amorphous Si3N4 surface with 4.3 NH2 nm⁻² and 4.3 NH nm⁻², reaction [C2H3O2]* + HfCp(OMe)3 → OMe* + [C2H3O2]Hf(C5H5)(OMe)2 (HfCp(OMe)3 = (cyclopentadienyl)trimethoxohafnium) at a full inhibitor layer of acetic acid (bound by AcOH + NH2* → C2H3O2* + NH3; 4.3 per nm²), less one molecule per cell,, A = 1.16 nm² per cell
functional: r2SCAN+rVV10
remark: one patch of a glass that a learned potential made; the slab has a lower form
shorter active Hf-O distance in the transition state: 2.08 Å
max of the two reacting Hf-O distances at the TS: 2.65 Å
shorter active O-Si distance in the transition state: 1.77 Å
max of the two reacting O-Si distances at the TS: 2.47 Å

amorphous SiO2 with 4.1 OH per nm², reaction [C2H3O2]* + Hf(NO3)4 → NO3* + [C2H3O2]Hf(NO3)3 at a full inhibitor layer of acetic acid (bound by AcOH + OH* → C2H3O2* + H2O; 3.4 per nm²), less one molecule per cell,, 1.45 nm² cell
functional: r2SCAN+rVV10
remark: one patch of a glass that a learned potential made; the slab has a lower form
minimum reacting Hf-O separation at the transition state among 3: 2.36 Å
transition-state Hf···O separation, maximum of 3 reacting pairs: 2.54 Å
shorter active O-Si distance in the transition state: 1.85 Å
max of the two reacting O-Si distances at the TS: 2.14 Å